Simulation summary

r²SCAN+rVV10 predicts that the band of the rock of CH2 bonded to C and Si (mixed with the rock of CH3 bonded to C; the higher in wavenumber of 2 such; one mode per cell) at the reacting site after the step N-H* + Si(nPr)Cl3 → N-Si(nPr)Cl2* + HCl on NH2/NH-terminated β-Si3N4(0001) (6.0 NH2 nm⁻², 6.0 NH nm⁻²) (1.5 nm² supercell) (remark: not checked against measurements; the product may have lower forms) has an infrared band strength per cell for out-of-plane polarisation of 0.1 km/mol.
HSE06-D3(BJ)//r²SCAN+rVV10 gives the reaction SnH4(g) + H* → SnH3* + H2(g) (exchange with a surface group; the two bonds swap partners) at a surface Ge atom on H-covered Ge(110) (1.36 nm² cell) (remark: not checked against measurements; other bonds change too; the product isn't quite the equation's) an energy change on going from the separated reactants to the separated products of 0.21 eV, a reaction energy to the adsorbed product state, referenced to the separated reactants, before desorption of 0.15 eV and an E_des (product) of 0.06 eV.
B3LYP-D4/C-PCM predicts that the first transition state in the aqueous cleavage of the Ge-O bond of GeCl(OH)2-OGeH3 (a cluster model of GeO2) by H2O2 (keeping its O-O bond) (3 further explicit waters, etchant at 1 mol/L, associative path; at this point: Ge-O forms and H transfer) has a germanium–oxygen separation along the bond to the leaving group of 1.794 Å, a magnitude of the imaginary frequency ν‡ of 535 cm-1, a forming Ge–O bond distance of 2.076 Å and a ∠(incoming group···central atom–leaving group) of 84 °.
r²SCAN + SOC gives C14 YOs2 (P63/mmc) (r2SCAN structure) a mean Fermi velocity v_F of 2.86 ×10⁵ m/s.
r²SCAN+rVV10 predicts that the etch step (*O)Si(OH)3 + H2O(g) + NH3(g) → *OH + NH3(g) + Si(OH)4(g) (H2O breaking the last Si-O back bond, with NH3 as the proton's relay; once the site has reacted with 1 H2O) on hydroxylated α-quartz SiO2(0001) (9.7 geminal silanols/nm²) (1.44 nm² supercell) (remark: not checked against measurements) has a total binding energy of the two coadsorbed reactants relative to the free molecules and surface (negative if bound) of -1.31 eV.
ωB97M-V without VV10//ωB97X-D3(BJ) gives gaseous GeMeCl2 (name: dichloro(methyl)germanium) a μ of 2.79 D.
r²SCAN+rVV10//rev-vdW-DF2 gives AlH(CH3) adsorbed on Al-terminated θ-CuAl2(001) precovered with 2.2 acac per nm² (1.83 nm² cell, acac: acetylacetonate) (remark: the same calculation in rev-vdW-DF2 missed its lab check on clean surfaces; the surface itself rearranges; the layer has a lower arrangement that the search missed; the clean surface's cell may differ in width) a ΔE_ads relative to the clean surface (positive = weaker adsorption) of -0.43 eV.
B2GP-PLYP-D3(BJ)//ωB97X-D3(BJ) predicts that gaseous SnH(CF3) (name: hydrido(trifluoromethyl)tin) (remark: not checked against measurements) has an ionization energy without geometry relaxation of 9.52 eV, an IP_ad of 9.01 eV, a vertical first electron affinity of 1.59 eV, an AEA of 1.70 eV and a vertical detachment energy of the anion of 1.75 eV.
B2GP-PLYP-D3(BJ)//ωB97X-D3(BJ) gives gaseous Ge(O)H (name: hydridooxogermanium) (remark: not checked against measurements) an ionization energy without geometry relaxation of 10.06 eV, an adiabatic ionization energy (rearranged cation) of 5.52 eV, a vertical first electron affinity of 2.07 eV, an AEA of 2.27 eV and a vertical detachment energy of the anion of 2.48 eV.
r2SCAN predicts that an In atom (bonded to 6 O; 3.67 Å from the defect) at interstitial H (charge -1; as H on metal; nearest metals In at 1.9 Å, In at 2.0 Å, In at 2.8 Å, In at 2.8 Å and In at 3.3 Å) in amorphous In2O3 (remark: such values missed their lab check, which had only other elements; a learned potential made the glass; usually not the lowest form at this charge) has a ¹¹⁵In quadrupolar coupling constant C_Q of -101 MHz and an asymmetry parameter of the nuclear quadrupole interaction of 0.16.
harmonic transition-state theory on RPBE//rev-vdW-DF2 gives loss of a C atom from CCHCHCCC* to the Ru(10-11) surface, leaving CCHCHCC* + C* a log10 k_fwd (s⁻¹) at 200 °C of 0.5, a log10 k_fwd (s⁻¹) at 300 °C of 2.7, a log10 k_fwd (s⁻¹) at 400 °C of 4.2 and a common logarithm of the rate constant of the back reaction in s⁻¹ per site, at 300 °C and unit coverages of -1.1.
one-shot HSE06 on r²SCAN+rVV10 orbitals and geometries gives a free-standing (110) film of 9 cation layers cut from cubic (fluorite, Fm-3m) CeO2 (bare) (remark: not checked against measurements; one-shot gaps come out too wide in this compound; the k-mesh can miss a band edge) an electron affinity averaged over both surfaces of 1.60 eV and a calculated band-gap energy (counting any surface states) of 4.1 eV.